Computed values

Sc6GeTe3S2 (space group C2) / DFT-r2SCAN / bulk modulus B_0 74 GPa